- K2AgSbO4 [I-4], +2% biaxial strain in the (001) plane: HSE06 hybrid DFT calculated direct gap E$_{g}$,dir 2.567 eV, total energy per atom referenced to zero strain 2.322 meV atom⁻¹, mean in-plane normal stress in the tension-positive convention 1.077 GPa
- HfSnGe$_{2}$O$_{8}$ [Cmmm]: HSE06 hybrid DFT calculated direct gap E$_{g}$,dir 3.701 eV
- W2Mo2S7Se [P3m1], +0.75% biaxial strain in the (0001) plane: SCAN+rVV10 calculated direct gap E$_{g}$,dir 1.286 eV
- zinc gallate spinel, +3% axial strain along [110] at fixed cross-section: HSE06 hybrid DFT calculated direct gap E$_{g}$,dir 4.227 eV, total energy per atom referenced to zero strain 9.281 meV atom⁻¹, longitudinal stress in uniaxial tension (+) or compression (−) 9.338 GPa
- Pt$_{2}$IBr$_{3}$ [P1]: DD-RSH-CAM calculated direct gap E$_{g}$,dir 3.015 eV
- LiIn$_{2}$BiI$_{6}$ [R3]: r2SCAN meta-GGA calculated direct gap E$_{g}$,dir 1.788 eV
- SrLaPSe [R3m], (0001) in-plane biaxial strain of -0.8%: HSE06 hybrid DFT calculated direct gap E$_{g}$,dir 1.842 eV
- NaBaLaI$_{6}$ [P3]: HSE06 hybrid DFT calculated direct gap E$_{g}$,dir 3.947 eV
- KNa3Se2 [P-4m2]: DSH calculated direct gap E$_{g}$,dir 3.964 eV
- InGa$_{6}$P$_{7}$ [Imm2], under biaxial strain of +2.4% in the (001) plane, other dimensions fixed: HSE06 hybrid DFT calculated direct gap E$_{g}$,dir 2.090 eV
- InAl$_{4}$P$_{3}$As$_{2}$ [Imm2], (001) in-plane biaxial strain of -1.2%: TASK calculated direct gap E$_{g}$,dir 2.569 eV
- Na$_{6}$OSe$_{2}$ [P$\bar{3}$m1], in the Na$_{6}$OTe$_{2}$ lattice: r2SCAN+D4 calculated direct gap E$_{g}$,dir 1.688 eV
- α-lithium oxide, +1.5% axial strain in the [001] direction: DSH calculated direct gap E$_{g}$,dir 9.208 eV
- Au$_{2}$GaAlO$_{4}$ [P$\bar{6}$m2]: HSE06 hybrid DFT calculated direct gap E$_{g}$,dir 2.640 eV
- CaBi$_{2}$HfO$_{6}$ [R3], at p = 6 GPa: HSE06 hybrid DFT calculated direct gap E$_{g}$,dir 4.287 eV
- Fr$_{2}$NaGaCl$_{5}$F [I4mm]: HSE06 hybrid DFT calculated direct gap E$_{g}$,dir 4.463 eV
- zinc diarsenide [I4$_{1}$22]: HSE06 hybrid DFT calculated direct gap E$_{g}$,dir 1.521 eV [measured: ZnAs2 (P21/c): band gap = 0.9 eV (298 K)]
- ScAs$_{3}$Se$_{4}$Te$_{2}$ [Cm]: HSE06+D3(BJ) calculated direct gap E$_{g}$,dir 0.935 eV
- Si$_{2}$C$_{3}$ [C2/m]: DFT (PBEsol) calculated direct gap E$_{g}$,dir 1.286 eV
- InSbS$_{3}$ [Cmc2$_{1}$]: HISS calculated direct gap E$_{g}$,dir 1.959 eV
- copper(I) iodide [C2/m]: GW (G0W0 from HSE06) calculated direct gap E$_{g}$,dir 3.394 eV [measured: CuI (γ, F-43m): band gap = 3.1 eV (direct)]
- BF$_{2}$ [P2$_{1}$/c], at p = 1 GPa: HSE06+D3 calculated direct gap E$_{g}$,dir 6.879 eV
- CoIr3Sb4S4 [R3]: MS-PBEl calculated direct gap E$_{g}$,dir 1.443 eV
- BaYCuSe3 [Cmcm], -1% biaxial strain in the (001) plane: DD-r2SCANH+SOC calculated direct gap E$_{g}$,dir 2.300 eV
- RbKNaSb [P63mc]: BLYP calculated direct gap E$_{g}$,dir 0.339 eV
- Fr$_{2}$AgAsCl$_{6}$ [Fm$\bar{3}$m], (001) in-plane biaxial strain of +1.2%: DFT (PBEsol) calculated direct gap E$_{g}$,dir 2.239 eV
- Mg$_{5}$ZnO$_{6}$ [P$\bar{4}$m2], at p = 3 GPa: HSE06 hybrid DFT calculated direct gap E$_{g}$,dir 4.021 eV
- Ca$_{2}$MgS$_{3}$ [Cc], in the Ca$_{2}$MgSe$_{3}$ lattice: vdW-DF-cx calculated direct gap E$_{g}$,dir 3.170 eV
- BeZnGeSiAs4 [I-4]: DFT (PBEsol) calculated direct gap E$_{g}$,dir 1.121 eV
- FrRbK$_{2}$OCl$_{2}$ [I4mm]: HSE06 hybrid DFT calculated direct gap E$_{g}$,dir 2.181 eV
- Ti$_{2}$SnS$_{2}$Se$_{4}$ [P3m1], in the Hf$_{2}$SnS$_{2}$Se$_{4}$ lattice: HSE06+D3(BJ) calculated direct gap E$_{g}$,dir 0.780 eV
- lead diselenide [I4/mcm]: HSE12s calculated direct gap E$_{g}$,dir 0.769 eV